Computed values

CoPtSi4 (P4/mmm) (on the lattice of CoNiSi4) was studied in PBEsol, where its DOS near EF (about ±0.2 eV) equals 0.187 states/eV per atom. Sb4S3Te3 (C2/m) (uniaxial strain ε = -1.2% along [001]) was studied in PBE+D3(BJ), where its mean atomic volume equals 28.1 Å3/atom. Within PBEsol+U, titanium orthosilicate (P-3m1) (in the GeSiO4 lattice) (remark: doubtful) is found to have an electron effective mass m* of 1.21 m_e. trigonal selenium (uniaxial strain ε = -1.5% along [1-100]) was studied in PBE+D3(BJ), where its lattice constant a equals 4.018 Å, its length of lattice vector c equals 5.151 Å, its crystal density equals 5.410 g/cm3, its nearest-neighbor distance averaged over all atoms equals 2.446 Å, its smallest first-neighbour distance of selenium equals 2.446 Å and its maximum first-shell bond length around selenium equals 2.450 Å. In the lab, unstrained Se (grey, P3121) shows a density of 4.82 g/cm³ (293 K). In the lab, unstrained Se (γ, P3121) shows a = 4.36, c = 4.96 Å.